Sr3In4Ge2(110) [C2/m, #12], 4.3 Å thick by HSE06 → work function 2.98 eV
CrAl3(0001) [P6_3/mmc, #194], 4.5 Å thick by PBEsol → work function 4.40 eV